Computed values

Task: estimate the HSE06-D3(BJ)//r2SCAN+rVV10 with a ωB97M-V cluster correction result for the etch step (*O)SiF3 + CHF3(g) → *OCHF2 + SiF4(g) (CHF3 breaking the last Si-O back bond; once the site has reacted with 1 HF) on amorphous SiO$_{2}$ with an areal fluorine density of 4.1 atoms/nm² (Si site with initial Si-F bond lengths of 1.56, 1.57 and 1.57 Å and Si-O of 1.61 Å, cleavage of the 1.61 Å bond, 1.45 nm² surface cell) (remark: r2SCAN+rVV10 missed its lab check on barriers; one patch of a glass that a learned potential made; one site of one small amorphous model; the surface is metastable, as it has a lower form).
Answer: energy barrier from the adsorbed reactants to the transition state 2.57 eV, barrier height relative to the separated reactants 2.39 eV, activation energy of the reverse reaction starting from the adsorbed products 2.62 eV and overall reaction barrier, taken as the greatest climb from any state to a later one on the energy profile including desorption 2.57 eV

Q: What does r2SCAN+rVV10 give for the reaction RuCpEt(CO)2 → Ru(C5H5)(CO)2* + Et* (opening one of the surface's Si-Si bonds; RuCpEt(CO)2 = dicarbonyl(cyclopentadienyl)(ethyl)ruthenium) on silicon (100) surface, 2×1 dimer reconstruction, with one hydrogen atom on each dimer atom (cell footprint 1.18 nm²) (remark: this method missed its lab check on barriers)?
A: The E$_{a}$ from the adsorbed state is 2.15 eV and the TS energy relative to separated reactants is 1.64 eV.

Task: estimate the HSE06-D3(BJ)//r2SCAN+rVV10 result for the reaction O-H* + Ru(cymene)(chd) → O-Ru(chd)(cymene·H)* (Ru(cymene)(chd) = (1,3-cyclohexadiene)(p-cymene)ruthenium) on a-HfO$_{2}$ (6.7 OH/nm²) (cell footprint 1.19 nm²) (remark: r2SCAN+rVV10 missed its lab check on barriers; a lower path may exist; one patch of a glass that a learned potential made).
Answer: E$_{a}$ from the adsorbed state 1.97 eV and TS energy relative to separated reactants 0.20 eV

Q: What does HSE06-D3(BJ)//r2SCAN+rVV10 with a ωB97M-V cluster correction give for the etch step (*Ge)2SiCl2 + HCl(g) → (*Ge)SiCl3 + *GeH (HCl breaking the Si-Ge back bond; once the site has reacted with 1 HCl) on Cl-covered Si$_{0.5}$Ge$_{0.5}$(100) surface (2×1, 1 Cl on each dimer atom) (fourfold-coordinated Si, initially 2.05/2.07 Å from its Cl neighbors and 2.40/2.41 Å from its Ge neighbors, 2.41 Å bond dissociates, 1.22 nm² simulation cell) (remark: r2SCAN+rVV10 missed its lab check on barriers; includes the strain of a crowded layer; one random arrangement of the alloy)?
A: The energy barrier from the adsorbed reactants to the transition state is 1.98 eV, the barrier height relative to the separated reactants is 1.81 eV and the overall E$_{a}$ (max. rise from any state to a later state) is 1.98 eV.